Computed values

Calculations on wurtzite Al0.75Sc0.25N with Y on 16.7% of the cation sites ((0001) film at +3% biaxial strain, one quasi-random Al28Sc12Y8N48 cell) with r2SCAN+rVV10 yield a theoretical density of 3.704 g/cm³, an ω_eff,⊥ of the polar phonons (⊥ c) of 528 cm⁻¹ and an effective polar phonon frequency parallel to c of 401 cm⁻¹.
Calculations on solid Al(C14H28NSi3)(Et)2 (C14H28NSi3 has SMILES C[Si](C)(C)[C-]([Si](C)(C)C)[Si](C)(C)c1ccccn1) (crystalline molecular solid, P-1 symmetry, primitive-cell Z = 2) with rev-vdW-DF2 yield a crystal density of 1.116 g/cm³.
With GGA-PBEsol, we obtain for random substitution of tantalum by aluminum in tantalum heminitride [P-3m1] (c = 6.1/100 per lattice site, or 9% relative to Ta sites only) a calculated density of 14.8 g/cm³ and a volumetric strain with respect to the ideal crystal with an equal number of sites (error bar of at least 0.5 percentage points) of -1.6 %.
Calculations on Al(NH3)Cl3(s) (molecular crystal of Pbca symmetry, primitive cell containing 8 formula units) with rev-vdW-DF2 yield a crystal density of 1.786 g/cm³, a length of the shortest crystallographic axis of 9.801 angstrom, a length of the second-longest crystallographic axis of 9.947 angstrom, a maximum lattice parameter, max(a, b, c) of 11.471 angstrom and a Γ-point frequency of the lowest optical branch of 15 cm⁻¹.
With r2SCAN+rVV10, we obtain for HfO2:Ce (6.25 cat%) in the monoclinic P21/c phase (zero stress, one Hf30Ce2O64 special quasirandom structure (SQS)) a theoretical density of 9.930 g/cm³ and an effective IR-active phonon frequency of 338 cm⁻¹.
Calculations on Ti54C36N10 with an amorphous structure (structure obtained by quenching the liquid) with GGA-PBEsol (remark: some light atoms bonded to each other; a learned potential made the glass) yield a mass density ρ of 4.69 g/cm³.
With r2SCAN+rVV10, we obtain for wurtzite GaN with Zn on 12.5% of the cation sites and Si on 12.5% of the cation sites (stress-free, one quasi-random Ga36Zn6Si6N48 cell) a theoretical density of 5.839 g/cm³, an ω_eff,⊥ of the polar phonons (⊥ c) of 549 cm⁻¹ and an effective polar phonon frequency parallel to c of 529 cm⁻¹.
With r2SCAN+rVV10, we obtain for tetragonal P42/nmc ZrO2 with Ge substituting 6.25% of the cations (zero stress, one Zr30Ge2O64 special quasirandom structure (SQS)) a theoretical density of 6.059 g/cm³ and an effective IR-active phonon frequency of 233 cm⁻¹.
Calculations on t-Hf0.5Zr0.5O2:Y (P42/nmc) with 6.25% Y on the cation sublattice and 1.56% charge-compensating V_O on the O sublattice (on a (001) polar-phase template at -2% epitaxial strain, in its own energetically favored orientation, one Hf15Zr15Y2O63 quasirandom configuration) with r2SCAN+rVV10 yield a theoretical density of 8.286 g/cm³ and an effective IR-active phonon frequency of 235 cm⁻¹.
Calculations on wurtzite Zn0.67Mg0.33O with Li on 8.33% of the cation sites and compensating vacancies on 4.17% of the O sites (stress-free, one quasi-random Zn28Mg16Li4O46 cell) with r2SCAN+rVV10 yield a theoretical density of 4.385 g/cm³, an ω_eff,⊥ of the polar phonons (⊥ c) of 436 cm⁻¹ and an effective polar phonon frequency parallel to c of 396 cm⁻¹.
With GGA-PBEsol, we obtain for Rh20Si80 with an amorphous structure (structure obtained by quenching the liquid) (remark: a learned potential made the glass) a mass density ρ of 4.42 g/cm³.
Calculations on t-Hf0.5Zr0.5O2:Sr (P42/nmc) with 3.12% Sr on the cation sublattice and 1.56% charge-compensating V_O on the O sublattice (on a (111) polar-phase template at -3% epitaxial strain, in its own energetically favored orientation, one Zr16Hf15SrO63 quasirandom configuration) with r2SCAN+rVV10 (remark: the tetragonal cell is distorted, and is tetragonal only on average) yield a theoretical density of 7.971 g/cm³ and an effective IR-active phonon frequency of 292 cm⁻¹.
With r2SCAN+rVV10, we obtain for tetragonal (P42/nmc) ZrO2 with Ti on 6.25% of the cation sites (clamped to the polar phase's (111) plane at -1% biaxial strain, in its own lowest orientation, one quasi-random Zr30Ti2O64 cell) a theoretical density of 5.978 g/cm³ and an effective IR-active phonon frequency of 205 cm⁻¹.
With RPBE on rescaled r2SCAN cells, we obtain for non-crystalline Ta40W35Si25 (non-spin-polarized) (remark: not checked against measurements; a learned potential made the glass) a mass density, ρ of 14.27 g/cm³.
Calculations on monoclinic (P21/c) ZrO2 with Sb on 12.5% of the cation sites and compensating vacancies on 3.12% of the O sites (stress-free, one quasi-random Zr28Sb4O62 cell) with r2SCAN+rVV10 yield a theoretical density of 5.833 g/cm³ and an effective IR-active phonon frequency of 319 cm⁻¹.
With r2SCAN+rVV10, we obtain for wurtzite-type Al0.75Sc0.25N with gallium substituted on 16.7% of the cation sites ((0001) film, equibiaxial strain +1%, one SQS realization, cell contents Al28Sc12Ga8N48) a theoretical density of 3.796 g/cm³, an ω_eff,⊥ of the polar phonons (⊥ c) of 595 cm⁻¹ and an effective polar phonon frequency parallel to c of 493 cm⁻¹.